Simulation summary

gallium aluminum phosphide GaAl₂P₃ (I4̄m2, No. 119), under uniaxial strain of -1.2% in the [001] direction by GLLB-SC => calculated energy band gap 2.6 eV